DFT results

At the rev-vdW-DF2 level, interstitially dissolved F in the subsurface region of RuAl(110) terminated by Al and Ru (F adlayer at 5.3 at./nm² (4 at./cell), most weakly held atom buried at its energetically preferred site no more than 2.15 Å down, rest of the layer still on the surface) (remark: this method missed its lab check on pure metals) shows a ΔE vs. F(ads) of 3.96 eV.
According to BEEF-vdW on rescaled rev-vdW-DF2 geometries, interstitially dissolved F in the subsurface region of TiSi(210) terminated by Si and Ti (axes b < c < a, the most weakly bound atom of an adsorbed layer of 5.1 F atoms/nm² (5 per cell), with the others left on the surface, most stable site 2.15 to 4.3 Å deep) (remark: the same calculation in rev-vdW-DF2 missed its lab check on pure metals) has a ΔE vs. F(ads) of 2.52 eV.
According to RPBE on rescaled rev-vdW-DF2 geometries, subsurface F_i in W(110) (F adlayer at 10.5 at./nm² (6 at./cell), most weakly held atom buried at its energetically preferred site no more than 2.15 Å down, rest of the layer still on the surface) (remark: the same calculation in rev-vdW-DF2 missed its lab check on pure metals) has a ΔE vs. F(ads) of 5.20 eV.